Simulation summary

LAK gives Sr<sub>3</sub>Sc<sub>2</sub>O<sub>7</sub> (No. 139) a D(E) averaged from about 0.4 eV below to about 0.4 eV above E<sub>F</sub> of 0.921 states/eV per atom.

r2SCAN gives TiAs4 (Cmmm) a D(E) averaged from about 0.4 eV below to about 0.4 eV above E<sub>F</sub> of 0.421 states/eV per atom.

OFR2 gives CaCePd2As2 (Pmma, #51) a D(E) averaged from about 0.4 eV below to about 0.4 eV above E<sub>F</sub> of 0.707 states/eV per atom, a spin polarisation near the Fermi level of 49.83 % and a largest local magnetic moment (spin contribution) of 0.604 μ_B.

HSE06 predicts that BaFeNiP<sub>2</sub> (No. 22) (remark: doubtful: the cell isn't fully relaxed) has a D(E) averaged from about 0.4 eV below to about 0.4 eV above E<sub>F</sub> of 0.144 states/eV per atom, a spin polarisation near the Fermi level of -30.64 % and a largest local magnetic moment (spin contribution) of 3.240 μ_B.

r2SCAN predicts that Cr<sub>4</sub>ZrSe<sub>8</sub> (No. 164) has a D(E) averaged from about 0.4 eV below to about 0.4 eV above E<sub>F</sub> of 0.301 states/eV per atom, a spin polarisation near the Fermi level of 55.26 % and a largest local magnetic moment (spin contribution) of 2.808 μ_B.

MGGAC predicts that W<sub>2</sub>Mo<sub>2</sub>CrN<sub>5</sub> (No. 156) (at p = 5 GPa) has a D(E) averaged from about 0.4 eV below to about 0.4 eV above E<sub>F</sub> of 0.677 states/eV per atom.

PBEsol predicts that BaCaRu2O6 (Pmn21) (at 7.5 GPa) has a D(E) averaged from about 0.4 eV below to about 0.4 eV above E<sub>F</sub> of 0.782 states/eV per atom.

PBEsol gives Ru<sub>6</sub>CuRhAl<sub>16</sub> (No. 12) a D(E) averaged from about 0.4 eV below to about 0.4 eV above E<sub>F</sub> of 0.265 states/eV per atom.